First-principles data

| Formula | Space group | System | Method | Largest displacement of a host atom [Å] |
|---|---|---|---|---|
| Zn<sub>6</sub>S<sub>4</sub>SeTe | #156 | neutral S self-interstitial (S<sub>i</sub>), simulation box of 36 atoms | PBEsol | 0.923 |